Compound, Space group, System, Functional, Remark, Result
Sc4BiSe3, Pmmm, -, optB88-vdW, -, DOS within ~0.2 eV of EF 0.608 states/eV per atom
SnAs₄Se₇, "P3̄m1, trigonal", -, HSE06, doubtful, calculated Eg (direct) 0.412 eV
TiSc₂O, "P6₃/mmc, hexagonal", under biaxial strain of +2% in the (0001) plane, HSE06, -, DOS within ~0.2 eV of EF 0.556 states/eV per atom
TiMo₂Se₃Te₃, "P3m1, trigonal", fixed Zr₂TiSe₃Te₃ cell, r2SCAN+rVV10, -, DOS within ~0.2 eV of EF 0.606 states/eV per atom
double perovskite OsCuBa₂O₆, -, under biaxial strain of -3% in the (001) plane, GGA-PBEsol, -, cell parameter a 5.418 Å; unit-cell parameter c 8.974 Å; volumetric mass density 7.873 g/cm3; mean distance to the closest neighbouring atom 2.080 Å; shortest O–X distance (X in the first shell) 1.902 Å; maximum first-shell bond length around oxygen 1.980 Å
Pb₃O₄, "Pbam, orthorhombic", -, HSE06, -, conduction-band effective mass 0.47 m0
C₈H₅ClN₄, "P1̄, triclinic", -, vdW-DF3-opt2, -, conduction-band effective mass 1.82 m0
Ta₂ZrC₃, "I4/mmm, tetragonal", +1.2% [100] uniaxial strain, SevenNet-0 (machine-learned potential), -, energy difference ΔE with respect to the unstrained lattice 1.581 meV per atom; axial stress under uniaxial loading (tensile positive) 3.584 GPa